Relaxed structures from a DFT study of interstitial O near the interface of amorphous SiO2 on amorphous InGaZnO4 (model 2)

They can include metastable forms and reference structures, such as a clean host or a free molecule. Learned potentials proposed many of the starting structures, and made any amorphous part.

A periodic cell (Ga40In40O301Si70Zn40), relaxed in HSE06:
491
Lattice="11 11 0 -11 11 0 0 0 26.7144" pbc="T T T"
In -2.685 5.797 0.067
O -7.482 9.074 0.095
In -0.025 9.101 0.096
O 3.523 9.078 0.141
O 6.987 12.466 0.146
In 0.039 20.057 0.086
Zn 9.068 12.19 0.231
Zn -1.935 12.265 0.248
O -3.862 12.726 0.215
In -2.506 16.913 0.281
O -3.761 3.964 0.531
Zn -0.287 3.592 0.635
Zn -0.233 14.593 0.643
O -3.689 15.12 0.568
O 6.681 6.917 0.785
O -4.306 7.007 0.755
O 6.864 9.507 0.813
O -4.184 9.612 0.845
Zn -5.03 11.376 0.813
O -1.246 10.636 1
O 9.779 10.554 0.977
Zn 5.903 11.168 0.954
Ga 2.558 10.548 1.128
Ga -8.393 10.568 1.077
Zn 2.643 7.584 1.225
Zn 2.691 18.59 1.212
O -1.288 18.81 1.273
O -1.259 7.938 1.365
Zn 2.378 2.613 1.701
O 3.949 6.299 1.733
O -6.675 11.083 1.705
O 3.959 17.265 1.706
O -1.481 2.432 1.762
O 1.462 9.207 1.826
O 4.257 11.034 1.802
Zn 2.396 13.581 1.762
O 1.483 20.221 1.785
O -1.381 13.513 1.876
O 1.008 4.102 2.039
O 1.068 15.108 2.042
O -1.958 5.392 2.063
O -9.303 11.884 2.148
O 1.67 11.881 2.186
O -1.832 16.361 2.198
In -2.546 9.323 2.266
In 8.484 9.253 2.26
Zn -0.387 0.769 2.414
Zn -0.322 6.634 2.377
Zn -0.408 11.762 2.463
In -3.145 14.454 2.515
Zn -0.301 17.673 2.486
In -3.093 3.469 2.59
In 5.716 6.649 2.633
In -5.287 6.691 2.6
O 1.513 17.901 2.948
O 1.477 6.869 2.952
O -7.471 14.382 2.977
O 3.581 14.38 2.971
In 2.831 5.289 3.202
In 2.827 16.272 3.192
O -3.552 7.683 3.449
O 7.48 7.651 3.449
Ga -6.377 10.334 3.393
O 6.627 13.039 3.38
O -4.378 13.052 3.399
Ga 4.575 10.287 3.487
O 8.952 10.825 3.516
O -4.245 5.104 3.64
Ga 1.649 8.62 3.649
O -2.049 10.864 3.552
Ga 1.706 19.653 3.625
O -7.404 8.82 3.676
O 3.545 8.786 3.74
O 6.382 10.211 3.738
In 0.002 14.612 3.746
O -4.24 16.085 3.662
In 0.085 3.641 3.825
Ga -2.527 6.032 3.81
O -4.6 10.23 3.774
Ga -2.504 16.968 3.908
Zn -6.179 13.441 4.018
Zn 4.835 13.427 4.044
O 0.177 1.661 4.198
Zn -9.05 11.864 4.254
Zn 1.933 11.859 4.308
O 0.178 12.669 4.259
O -1.842 4.08 4.369
O 4.441 6.276 4.441
O -0.95 6.741 4.432
Ga -3.617 11.713 4.442
Ga 7.384 11.684 4.407
O -1.859 15.101 4.447
O 4.439 17.292 4.413
O -7.1 11.649 4.474
O 3.887 11.646 4.523
O -0.951 17.793 4.483
O -10.04 10.047 4.603
O 0.941 10.035 4.636
O 1.544 4.675 5.083
Zn -4.108 8.717 5.119
Zn 6.905 8.695 5.109
Zn 10.115 11.131 5.123
O 1.524 15.667 5.062
Zn -0.895 11.132 5.163
Ga -5.262 16.155 5.349
Ga 5.731 16.171 5.329
Ga -7.259 7.745 5.455
Ga 3.724 7.738 5.474
O 1.824 18.821 5.533
O 1.796 7.8 5.554
O 8.641 12.356 5.628
O -6.431 14.678 5.6
O 4.563 14.691 5.601
O -2.36 12.364 5.676
O -5.955 9.027 5.98
O 5.054 9.026 5.969
Ga 2.773 3.652 6.133
In 0.249 6.375 6.112
O -4.354 6.733 6.133
O 6.662 6.735 6.129
O -2.684 9.585 6.119
O 8.316 9.586 6.102
Ga 2.756 14.659 6.123
In 0.278 17.358 6.115
O 6.186 11.979 6.246
O -8.647 12.841 6.247
O -4.816 11.982 6.254
O 2.352 12.847 6.28
In -1.979 3.258 6.378
O -3.947 4.234 6.394
In -1.97 14.263 6.426
O -3.955 15.239 6.433
Ga 1.109 9.508 6.478
In -6.67 11.078 6.497
In 4.338 11.07 6.533
Ga 1.115 20.509 6.451
O -10.988 10.998 6.899
O 0.013 10.997 6.936
O 3.97 17.702 7.031
O -1.445 5.32 7.088
O 3.971 6.712 7.055
O -1.444 16.331 7.128
Ga -3.259 5.798 7.316
O -8.29 9.92 7.258
O 2.719 9.89 7.272
Zn -3.132 11.395 7.3
Zn 7.877 11.397 7.272
Zn -4.834 13.698 7.29
Zn 6.168 13.705 7.271
Ga -3.257 16.806 7.335
Ga 0.896 1.517 7.392
O -0.128 3.035 7.364
O -0.122 8.348 7.45
Ga 0.892 12.522 7.417
O -0.136 14.034 7.432
O -0.113 19.35 7.431
Zn -5.432 7.753 7.5
Zn 5.579 7.759 7.496
Ga -1.945 8.845 7.586
Ga -1.935 19.846 7.567
O 2.815 4.143 7.89
O 2.812 15.142 7.887
O 8.06 13.286 8.122
O 1.053 6.113 8.169
O -2.954 13.284 8.155
O 1.062 17.115 8.165
O -2.781 7.396 8.34
O -2.791 18.42 8.349
Ga 2.957 5.977 8.373
Ga 2.967 16.975 8.358
Zn -0.07 4.542 8.592
O -6.577 11.632 8.585
O 4.42 11.62 8.6
Zn -0.062 15.553 8.637
O -2.627 10.119 8.799
O 8.387 10.131 8.776
Zn -7.667 13.537 8.879
Zn 3.332 13.53 8.866
O -5.596 14.087 9.02
O 5.412 14.077 9.004
O -3.817 5.264 9.06
O -5.576 8.749 9.065
O 5.43 8.748 9.065
O -9.35 12.49 9.071
O 1.656 12.471 9.091
O -3.833 16.293 9.076
Ga 0.647 7.829 9.234
In -7.447 9.722 9.162
In 3.554 9.707 9.184
Ga 0.652 18.834 9.217
O 2.564 18.755 9.535
O 2.555 7.751 9.558
Ga -2.393 2.705 9.805
O 4.138 5.759 9.833
Ga -2.306 6.195 9.818
Ga -2.401 13.703 9.834
O 4.168 16.772 9.803
Ga -2.309 17.205 9.827
Ga -5.359 15.673 9.926
Ga 5.65 15.663 9.914
Zn -1.182 10.578 10.046
Zn 9.832 10.586 10.023
O 0.498 20.587 10.024
O -1.509 4.398 10.125
O 0.482 9.576 10.059
O -1.037 1.52 10.176
O -0.694 7.087 10.237
O -1.049 12.512 10.204
O -1.532 15.402 10.153
O -0.692 18.097 10.223
In -3.969 8.98 10.3
In 7.054 8.991 10.273
In -5.717 12.359 10.405
In 5.291 12.362 10.405
Ga 0.693 1.997 10.529
Ga 0.686 12.984 10.535
O 3.709 13.648 10.843
O 1.048 3.788 10.911
O -7.301 13.637 10.86
O 1.028 14.786 10.895
O -7.534 10.56 11.051
O 3.47 10.551 11.07
O -3.653 13.159 11.12
O 7.363 13.162 11.1
Ga 3.68 18.077 11.126
O -3.145 7.145 11.175
Ga 3.664 7.067 11.162
O -3.148 18.158 11.185
O -4.916 10.648 11.297
O 6.095 10.647 11.285
O -2.297 9.743 11.54
O 8.717 9.752 11.52
Ga 2.746 3.89 11.701
In -9.45 10.1 11.733
Ga 2.732 14.888 11.672
O 5.93 15.754 11.742
In 1.554 10.096 11.754
O -5.08 15.758 11.752
Zn -0.423 4.674 11.915
O -5.732 7.862 11.884
O 5.255 7.854 11.906
Zn -0.451 15.655 11.929
O 0.912 1.089 12.103
O 0.92 12.089 12.114
In -1.366 7.952 12.249
O 2.987 16.661 12.229
O 2.979 5.661 12.275
O 2.668 8.247 12.294
In -1.371 18.954 12.25
O 2.673 19.248 12.261
In -3.394 11.406 12.448
In 7.618 11.405 12.434
In -6.637 9.634 12.74
Zn -4.107 14.39 12.692
Zn 6.926 14.394 12.675
O -0.254 6.31 12.84
In -4.333 6.428 12.766
In 4.372 9.632 12.759
O -0.263 17.304 12.825
In -4.341 17.431 12.776
Zn 1.442 18.007 13.13
Zn 1.433 7.037 13.203
O 0.285 9.051 13.313
O 0.27 20.061 13.27
O 2.614 14.398 13.444
O 2.619 3.393 13.471
O -4.832 12.822 13.507
O 6.192 12.832 13.489
O -0.66 3.448 13.622
O -2.926 4.716 13.572
O -0.674 14.438 13.632
O -2.938 15.71 13.571
O -2.867 7.58 13.828
O -8.589 10.46 13.792
O 2.426 10.467 13.808
O -2.864 18.574 13.842
In 0.955 2.097 13.884
O -2.053 11.665 13.877
O 8.928 11.651 13.893
In 0.956 13.102 13.891
O -5.446 10.461 14.173
O 5.582 10.474 14.174
In 3.48 16.062 14.249
In 3.449 5.069 14.297
O -5.726 6.205 14.416
O 5.268 6.188 14.436
Si 1.122 9.839 14.493
Si 1.103 20.828 14.465
Si -1.82 4.079 14.596
Si -1.848 15.054 14.599
Si -5.41 11.963 14.762
Si 5.616 11.982 14.752
O -10.86 11.03 15.007
O 0.151 11.047 15.01
O 2.152 17.464 15.009
O 2.156 6.489 15.104
Si -1.486 10.942 15.165
Si 9.504 10.931 15.178
O 4.167 12.532 15.236
O -6.85 12.515 15.269
Si -2.865 8.086 15.362
O -2.022 9.447 15.37
O 8.976 9.434 15.396
O -2.717 13.976 15.446
Si -2.854 19.066 15.381
O -2.664 3.001 15.468
O -7.009 8.197 15.619
O 4.019 8.206 15.639
O 1.62 2.415 15.739
Si -5.72 7.223 15.711
Si 5.285 7.201 15.732
O 1.649 13.445 15.732
O 1.401 19.862 15.718
O -1.129 5.004 15.761
O 6.582 8.117 15.826
O -4.432 8.155 15.793
O 1.431 8.9 15.764
O -1.169 15.952 15.789
O -4.414 12.087 16.048
O 6.598 12.135 16.046
Si 2.48 18.709 16
Si 2.512 7.753 16.072
Si 3.172 13.405 16.136
O 3.833 3.958 16.187
Si -7.862 13.377 16.162
O 3.88 14.979 16.153
O -2.21 7.179 16.503
O -1.826 11.742 16.516
O 9.17 11.738 16.528
Si -3.037 12.803 16.5
Si 7.985 12.827 16.511
O -2.186 18.158 16.517
O -5.908 6.211 16.96
O 5.07 6.182 16.975
Si -1.599 5.817 17.083
Si -1.648 16.769 17.104
Si 4.621 4.708 17.448
Si 4.665 15.728 17.42
O 2.462 18.365 17.56
O 2.543 7.504 17.652
O -7.87 12.914 17.698
O 3.182 12.954 17.674
O 5.948 14.889 17.823
O -2.709 5.015 17.936
O -5.118 14.84 17.86
O -2.799 16 17.94
O -3.069 13.36 18.013
O 7.957 13.382 18.028
O -0.446 6.218 18.145
O -0.5 17.114 18.187
O 0.695 0.769 18.421
O 0.773 11.785 18.418
Si -3.592 3.808 18.522
Si -3.646 14.764 18.529
O 3.623 4.796 18.685
O 3.67 15.79 18.661
Si -9.015 12.725 18.814
Si 2.048 12.762 18.797
Si 2.527 18.85 19.096
Si 2.592 7.889 19.221
O -8.106 9.41 19.235
O 1.388 3.143 19.296
O -1.126 9.805 19.266
O 1.429 14.168 19.295
O -1.215 20.761 19.262
O 3.021 9.419 19.488
Si 10.809 11.012 19.558
Si -0.12 11.061 19.573
Si -0.154 6.559 19.709
Si -0.171 17.504 19.725
O 1.11 18.471 19.748
O 1.149 7.499 19.806
O 3.637 18.047 19.931
O 3.671 7.008 20.021
O -8.164 11.98 19.983
O 2.927 12.052 19.96
O -3.663 3.877 20.127
O -3.707 14.777 20.137
Si 3.801 16.465 20.134
Si 3.765 5.415 20.181
O -1.074 1.092 20.401
O -1.303 7.458 20.433
Si -8.491 10.461 20.417
O -1.023 12.159 20.371
O 0.073 5.135 20.468
Si 2.583 10.585 20.531
O 0.109 16.115 20.529
O -1.317 18.402 20.462
Si -1.699 9.02 20.611
O -10.084 10.384 20.567
O 0.987 10.494 20.622
Si -1.729 19.962 20.616
Si 1.207 3.988 20.664
Si 1.276 14.99 20.677
O 5.249 16.286 20.744
O -5.808 16.138 20.811
O 2.585 4.753 21.043
O 7.687 9.01 21.005
O -3.285 9.092 20.979
O 2.651 15.779 21.025
Si -4.575 15.307 21.396
Si 6.488 15.487 21.365
O 0.918 2.891 21.808
O -1.151 10.003 21.839
O -7.82 10.093 21.807
Si 9.416 11.543 21.844
Si -1.568 11.614 21.806
O 1.033 13.889 21.831
O 9.818 9.925 21.861
O -3.185 11.577 21.897
O 3.207 10.479 21.989
O 7.797 11.495 21.97
O -3.661 5.525 22.226
Si -3.734 10.064 22.234
O -3.686 16.362 22.233
O 5.658 9.878 22.345
O -5.319 9.959 22.327
Si 7.247 9.976 22.26
O -5.123 14.122 22.312
O 5.88 14.29 22.255
Si -6.712 10.536 22.878
O -0.934 1.461 22.993
Si 4.414 10.64 23.023
O -6.61 12.126 22.994
O -0.925 12.54 22.958
Si 0.447 2.293 23.219
Si 0.489 13.289 23.216
O 4.887 12.141 23.345
O -1.431 5.011 23.413
O -2.188 7.434 23.381
O -1.388 15.91 23.427
Si -2.742 16.763 23.436
O -2.258 18.288 23.41
Si -2.773 5.922 23.514
Si -5.896 13.451 23.56
Si 5.318 13.662 23.609
O 7.83 9.635 23.748
O -3.131 9.769 23.715
O -9.578 12.301 24.058
O 1.404 12.25 24.069
O -7.107 14.412 24.119
O 0.406 3.517 24.249
O 3.966 14.391 24.18
O 0.875 6.057 24.274
O -7.138 9.912 24.296
O 0.492 14.508 24.266
O 0.919 17.037 24.279
Si -2.12 8.696 24.395
O 3.935 9.983 24.405
Si -2.16 19.564 24.414
Si -0.274 4.939 24.509
Si -0.216 15.911 24.529
O 3.145 7.445 24.746
O 6.467 13.829 24.748
O -4.95 13.104 24.813
O -3.935 15.112 24.783
O 3.233 18.365 24.769
O -3.508 5.678 24.899
O -0.689 9.193 24.866
O -3.492 16.489 24.935
O -0.736 20.05 24.89
Si -6.994 8.69 25.328
Si 2.009 6.451 25.357
O -5.407 8.39 25.433
Si 3.974 8.696 25.366
Si 2.066 17.413 25.367
O 5.543 8.277 25.457
Si 1.296 1.368 25.686
Si 3.534 3.659 25.674
Si 1.237 12.323 25.694
Si 3.482 14.565 25.709
O -2.838 8.205 25.796
O -2.901 18.965 25.765
O 2.745 5.059 25.851
O 2.76 15.997 25.885
O -0.826 4.967 26.053
Si -4.51 14.139 26.141
O -0.803 15.978 26.055
O -0.165 12.915 26.238
O -0.122 1.901 26.255
O -9.399 10.891 26.254
O 1.548 10.864 26.297
O 2.417 13.408 26.267
O -8.51 13.459 26.27
Si 6.375 13.921 26.368
Si -4.262 8.341 26.542
O 1.282 7.214 26.579
Si 6.696 8.222 26.551
O -6.108 14.522 26.558
O 1.324 18.192 26.569
O 4.779 14.224 26.657

A periodic cell (Ga40In40O301Si70Zn40, charge -1, net moment 1 μB), relaxed in HSE06:
491
Lattice="11 11 0 -11 11 0 0 0 26.7144" pbc="T T T"
In -2.61 5.682 0.031
In -2.584 16.719 0.044
O -7.379 9.111 0.089
In -0.008 9.146 0.083
In 0.056 20.028 0.079
O 3.533 9.066 0.165
O 7.045 12.371 0.208
Zn 9.134 12.178 0.266
O -3.595 3.846 0.508
O -4.651 12.57 0.538
Zn -0.235 14.615 0.646
Zn -0.167 3.582 0.658
O -4.259 6.819 0.691
O -3.96 15.014 0.713
O 6.672 6.736 0.772
Zn -5.301 10.916 0.788
O -4.197 9.389 0.871
O 6.891 9.365 0.95
O -1.274 10.682 0.898
O 9.848 10.559 1.003
Zn 5.986 11.046 1.049
Ga 2.602 10.572 1.132
Zn 2.61 7.616 1.228
Ga -8.462 10.615 1.162
Zn 2.773 18.637 1.21
O -1.13 18.81 1.303
O -1.24 8.005 1.383
O 3.73 6.152 1.602
In -5.562 16.152 1.591
Zn 2.567 2.654 1.726
O -1.469 13.429 1.652
O 4.035 17.293 1.699
O -1.373 2.456 1.817
O 1.448 9.264 1.808
O 4.293 11.008 1.834
Zn 2.336 13.644 1.763
O 1.493 20.239 1.802
O -6.813 10.971 1.886
O -1.847 16.262 1.973
O 1.134 4.059 2.1
O -1.894 5.382 2.063
O 1.023 15.182 2.074
O 1.67 11.916 2.153
O -9.295 12.007 2.193
Zn -0.154 17.459 2.234
In 8.609 9.171 2.296
In -2.528 9.368 2.251
Zn -0.35 6.69 2.398
Zn -0.421 11.867 2.381
Zn -0.384 0.752 2.476
In -3.049 3.432 2.604
In -5.216 6.679 2.582
In -3.088 14.267 2.595
O -7.039 14.591 2.662
O 1.434 6.933 2.95
O 3.593 14.393 2.942
O 1.604 17.902 2.882
In 2.908 16.3 3.199
In 2.766 5.331 3.259
O -3.526 7.657 3.434
O 6.645 13.021 3.366
O -4.33 16.049 3.445
Ga 4.579 10.227 3.52
Ga -6.403 10.276 3.538
O 8.97 10.84 3.509
O -2.033 10.899 3.528
O -4.369 12.996 3.537
O -4.213 5.074 3.632
Ga 1.6 8.682 3.64
Ga -2.496 16.928 3.647
Ga 1.68 19.613 3.625
O -3.017 18.691 3.655
In 0.071 3.579 3.803
Ga -2.506 6.008 3.809
O -7.441 8.777 3.771
O 3.469 8.795 3.759
O -4.605 10.169 3.803
O 6.39 10.183 3.756
In 0.031 14.868 3.898
Zn -6.177 13.417 3.988
Zn 4.834 13.392 3.999
O 0.188 12.827 4.182
O 0.165 1.627 4.289
Zn -9.079 11.825 4.312
Zn 1.926 11.931 4.253
O -2.001 14.952 4.328
O -0.657 17.141 4.276
O -1.829 4.074 4.38
Ga 7.393 11.65 4.383
O 4.48 17.28 4.429
O 4.223 6.181 4.535
O -0.972 6.76 4.461
Ga -3.618 11.632 4.505
O 3.878 11.645 4.5
O -7.126 11.663 4.529
O 0.923 10.114 4.626
O 0.931 21.01 4.607
O 1.552 4.609 5.038
Zn 6.941 8.619 5.044
Zn -4.113 8.653 5.13
Zn -0.82 11.259 5.095
O 1.663 15.692 5.109
Ga -5.29 16.196 5.134
Zn 10.059 11.089 5.172
Ga 5.763 16.149 5.317
Ga 3.683 7.731 5.444
Ga -7.272 7.725 5.47
O 1.791 18.796 5.548
O 1.717 7.847 5.558
O 8.604 12.358 5.632
O -6.44 14.629 5.551
O 4.62 14.652 5.593
O -2.353 12.314 5.715
O 5.023 9.051 5.915
O -5.974 9.026 6.001
Ga 2.788 3.65 6.133
In 0.213 6.425 6.138
O -4.358 6.729 6.144
O 6.577 6.752 6.068
O -2.749 9.572 6.135
O 8.315 9.617 6.106
Ga 2.831 14.643 6.145
In 0.312 17.323 6.112
O -4.828 11.962 6.298
O 6.151 11.983 6.278
O -8.643 12.839 6.3
O 2.362 12.847 6.285
O -4.005 15.27 6.321
In -1.984 3.246 6.388
O -3.93 4.239 6.41
In -2.046 14.263 6.366
Ga 1.083 9.541 6.471
In -6.686 11.082 6.547
In 4.303 11.075 6.518
Ga 1.101 20.49 6.46
O -0.004 11.033 6.92
O 0.009 21.983 6.925
O -1.447 5.327 7.103
O 3.877 6.874 7.128
O -1.496 16.341 7.062
O 3.949 17.701 7.051
Zn -4.911 13.759 7.195
Ga -3.328 16.817 7.249
Ga -3.259 5.804 7.331
O -8.309 9.901 7.277
O 2.681 9.928 7.289
Zn -3.155 11.415 7.336
Zn 7.824 11.388 7.268
Zn 6.147 13.709 7.265
O -0.167 14.064 7.341
Ga 0.881 1.513 7.408
O -0.145 3.028 7.39
Zn 5.553 7.819 7.444
Ga 0.874 12.556 7.396
O -0.137 19.328 7.422
Zn -5.448 7.752 7.509
O -0.151 8.383 7.478
Ga -1.975 8.865 7.589
Ga -1.957 19.852 7.564
O 2.81 4.175 7.878
O 2.854 15.13 7.906
O -3.001 13.333 8.129
O 8.054 13.28 8.131
O 1.027 6.134 8.188
O 1.041 17.086 8.168
O -2.831 18.414 8.292
Ga 2.93 6.004 8.38
O -2.79 7.406 8.357
Ga 2.954 16.961 8.377
Zn -0.087 4.553 8.59
O -6.606 11.612 8.616
O 4.387 11.639 8.611
Zn -0.154 15.559 8.571
O -2.652 10.134 8.817
O 8.369 10.124 8.789
Zn 3.318 13.504 8.881
Zn -7.694 13.561 8.88
O 5.426 8.783 9.044
O -5.635 14.1 8.967
O 5.424 14.08 9.02
O -3.871 16.292 9.015
O -3.825 5.273 9.074
O -5.6 8.724 9.09
O -9.361 12.5 9.089
O 1.606 12.511 9.085
Ga 0.621 7.853 9.25
In -7.469 9.701 9.181
In 3.542 9.708 9.175
Ga 0.63 18.818 9.21
O 2.534 18.731 9.543
O 2.519 7.778 9.614
Ga -2.396 2.708 9.806
O 4.099 5.762 9.845
Ga -2.317 6.204 9.831
Ga -2.438 13.724 9.804
O 4.161 16.774 9.823
Ga -2.36 17.215 9.769
Ga -5.39 15.683 9.886
Ga 5.643 15.665 9.925
Zn 9.823 10.588 10.013
O 0.477 20.571 10.032
O -1.515 4.404 10.134
O 0.446 9.591 10.086
Zn -1.207 10.6 10.061
O -1.559 15.416 10.12
O -1.045 1.519 10.199
O -1.086 12.536 10.195
O -0.737 18.097 10.193
O -0.707 7.093 10.26
In -3.983 8.988 10.305
In 7.033 9.009 10.268
In -5.71 12.38 10.376
In 5.294 12.368 10.398
Ga 0.684 1.999 10.548
Ga 0.648 13.001 10.54
O 1.046 3.788 10.929
O 3.704 13.645 10.855
O -7.29 13.657 10.858
O 1.015 14.786 10.931
O -7.56 10.543 11.064
O 3.459 10.547 11.07
O -3.68 13.166 11.097
O 7.365 13.169 11.107
Ga 3.67 18.069 11.145
O -3.173 18.166 11.148
Ga 3.634 7.084 11.17
O -3.159 7.155 11.187
O -4.938 10.658 11.293
O 6.09 10.66 11.299
O 8.712 9.756 11.522
O -2.319 9.753 11.554
Ga 2.75 3.902 11.702
In -9.47 10.087 11.74
Ga 2.724 14.879 11.687
O -5.076 15.767 11.713
In 1.547 10.105 11.758
O 5.923 15.757 11.755
Zn -0.424 4.691 11.913
O -5.747 7.862 11.913
O 5.24 7.867 11.892
Zn -0.471 15.669 11.906
O 0.914 1.084 12.118
O 0.888 12.092 12.111
O 2.979 16.652 12.248
In -1.383 18.953 12.215
O 2.964 5.672 12.285
In -1.375 7.963 12.254
O 2.666 8.261 12.338
O 2.658 19.236 12.27
In 7.633 11.419 12.427
In -3.421 11.412 12.451
In -6.649 9.642 12.749
Zn -4.112 14.405 12.668
Zn 6.925 14.397 12.678
In -4.356 17.44 12.744
In -4.339 6.431 12.775
In 4.369 9.647 12.758
O -0.274 17.314 12.806
O -0.265 6.319 12.856
Zn 1.43 18.004 13.147
Zn 1.418 7.05 13.221
O 0.272 9.061 13.323
O 0.269 20.057 13.285
O 2.629 3.397 13.473
O -4.829 12.846 13.507
O 6.205 12.83 13.497
O 2.622 14.387 13.46
O -0.653 3.455 13.619
O -2.923 4.72 13.572
O -0.673 14.445 13.626
O -2.936 15.716 13.552
O -2.87 7.58 13.84
O -8.577 10.447 13.803
O 2.405 10.503 13.811
O -2.872 18.575 13.812
In 0.961 2.106 13.888
O -2.072 11.679 13.875
O 8.954 11.675 13.878
In 0.954 13.104 13.89
O -5.43 10.48 14.165
O 5.576 10.473 14.183
In 3.442 5.08 14.299
In 3.477 16.058 14.261
O -5.721 6.191 14.434
O 5.266 6.196 14.416
Si 1.111 9.856 14.495
Si 1.112 20.823 14.474
Si -1.813 4.082 14.59
Si -1.845 15.068 14.586
Si -5.405 11.982 14.758
Si 5.623 11.981 14.755
O -10.846 11.031 15.011
O 0.133 11.057 15.015
O 2.152 17.464 15.029
O 2.152 6.496 15.118
Si 9.516 10.939 15.16
Si -1.503 10.956 15.162
O 4.177 12.537 15.236
O -6.853 12.524 15.252
Si -2.853 19.075 15.348
Si -2.858 8.088 15.371
O 8.971 9.447 15.355
O -2.046 9.466 15.371
O -2.714 13.999 15.446
O -2.655 3.001 15.461
O -6.998 8.193 15.623
O 4.022 8.217 15.619
O 1.627 2.43 15.744
Si -5.715 7.211 15.725
Si 5.288 7.212 15.709
O 1.648 13.428 15.738
O 1.41 19.863 15.734
O -1.12 5.005 15.753
O -4.422 8.133 15.822
O 6.586 8.126 15.802
O 1.436 8.916 15.762
O -1.158 15.973 15.768
O 6.608 12.132 16.047
Si 2.491 18.711 16.015
Si 2.518 7.77 16.067
O -4.419 12.117 16.051
Si 3.172 13.393 16.139
O 3.843 3.966 16.186
Si -7.852 13.387 16.157
O 3.868 14.973 16.166
O -2.162 7.2 16.504
O 9.18 11.735 16.517
O -1.836 11.758 16.514
Si -3.036 12.827 16.498
Si 7.997 12.825 16.503
O -2.173 18.179 16.487
O -5.915 6.203 16.976
O 5.079 6.197 16.955
Si -1.582 5.821 17.075
Si -1.629 16.796 17.083
Si 4.639 4.726 17.438
Si 4.669 15.714 17.426
O 2.561 7.529 17.647
O 2.491 18.38 17.578
O -7.841 12.905 17.687
O 3.198 12.922 17.672
O -5.095 14.864 17.848
O 5.961 14.873 17.799
O -2.718 5.031 17.905
O -2.779 16.026 17.917
O -3.055 13.385 18.011
O 7.983 13.388 18.017
O -0.428 6.185 18.149
O -0.483 17.152 18.166
O 0.725 0.774 18.43
O 0.797 11.763 18.436
Si -3.579 3.812 18.498
Si -3.623 14.795 18.519
O 3.65 4.826 18.68
O 3.698 15.762 18.685
Si -8.978 12.721 18.812
Si 2.069 12.749 18.803
Si 2.563 18.839 19.124
Si 2.597 7.915 19.215
O 1.445 3.151 19.287
O -8.056 9.394 19.29
O -1.079 9.775 19.277
O 1.448 14.167 19.263
O -1.182 20.77 19.279
O 3.026 9.444 19.483
Si -0.091 11.043 19.595
Si 10.838 11.02 19.572
Si -0.127 6.544 19.707
Si -0.155 17.509 19.717
O 1.15 7.521 19.787
O 1.145 18.453 19.764
O 3.676 18.021 19.943
O 3.667 7.038 20.025
O -8.12 11.978 19.976
O 2.946 12.062 19.983
O -3.642 3.891 20.099
O -3.67 14.821 20.123
Si 3.812 5.449 20.174
Si 3.815 16.437 20.158
O -1.04 1.106 20.41
O -1.29 7.424 20.431
Si -8.457 10.469 20.442
O -1.01 12.124 20.392
O 0.144 5.134 20.476
O 0.109 16.098 20.486
O -1.286 18.414 20.46
Si -1.668 8.99 20.613
O -10.049 10.395 20.576
Si 2.609 10.592 20.557
Si -1.694 19.971 20.641
Si 1.278 3.984 20.662
O 1.013 10.5 20.66
Si 1.273 14.978 20.652
O -5.734 16.238 20.764
O 5.245 16.23 20.801
O 2.66 4.745 21.046
O 7.727 9.027 21.027
O -3.258 9.082 20.959
O 2.64 15.77 21.026
Si -4.463 4.475 21.367
Si -4.512 15.403 21.38
O 0.994 2.869 21.789
Si -1.515 11.573 21.84
O 1.032 13.852 21.778
O 9.86 9.945 21.874
O -1.123 9.953 21.854
O -7.809 10.152 21.857
O -3.132 11.553 21.95
Si 9.453 11.558 21.858
O 3.24 10.454 22.008
O 7.837 11.508 21.989
O -3.602 5.541 22.183
Si -3.706 10.038 22.225
O -3.61 16.398 22.236
O 5.696 9.889 22.335
O -5.295 9.976 22.266
Si 7.289 9.985 22.291
O -5.14 14.219 22.26
O 6.026 14.257 22.281
Si -6.652 10.567 22.886
O -0.887 1.493 22.992
Si 4.457 10.633 23.034
O -6.51 12.155 23.023
O -0.837 12.468 22.991
Si 0.511 2.296 23.208
Si 0.557 13.276 23.202
O 4.899 12.15 23.319
O -1.397 4.936 23.401
O -2.099 7.385 23.377
O -1.313 15.999 23.389
O -2.242 18.339 23.416
Si -2.717 5.883 23.489
Si -5.9 13.556 23.504
Si -2.726 16.791 23.525
Si 5.424 13.632 23.62
O -3.15 9.681 23.708
O 7.845 9.67 23.787
O 1.543 12.287 24.034
O -7.162 14.444 24.049
O -9.538 12.289 24.058
O 0.53 3.547 24.213
O 0.84 6.133 24.221
O 4.123 14.439 24.192
O 0.542 14.518 24.206
O -7.012 9.939 24.316
O 1.022 17.025 24.266
Si -2.085 8.654 24.385
O 4.026 9.985 24.433
Si -0.219 4.933 24.482
Si -0.153 15.927 24.485
Si -2.165 19.57 24.461
O 3.146 7.491 24.731
O -4.891 13.381 24.738
O 3.271 18.398 24.737
O -0.686 9.233 24.85
O 6.576 13.694 24.767
O -3.463 5.62 24.864
O -3.447 16.449 24.901
O -0.729 20.08 24.902
Si 1.97 6.532 25.312
Si -6.927 8.685 25.323
O -5.355 8.293 25.406
Si 4.016 8.697 25.399
Si 2.145 17.412 25.363
O 5.56 8.23 25.541
Si 3.47 3.73 25.594
Si 1.331 1.383 25.687
Si 1.418 12.354 25.667
Si 3.631 14.601 25.721
O 2.655 5.102 25.766
O -2.779 8.116 25.78
O -2.85 13.656 25.802
O -2.874 19.007 25.839
O 2.887 16.023 25.888
O -0.734 4.933 26.041
O -0.694 15.989 26.025
O -0.093 1.924 26.232
O 0.056 12.961 26.245
O -8.484 13.495 26.243
O -9.344 10.924 26.279
O 1.677 10.88 26.252
O 2.592 13.422 26.251
Si -4.568 13.844 26.301
Si 6.478 13.823 26.384
O 1.246 7.283 26.536
Si -4.213 8.166 26.51
O -6.147 14.726 26.463
Si 6.712 8.112 26.645
O 1.415 18.191 26.572
Zn -1.777 12.276 26.693
O 4.922 14.261 26.672
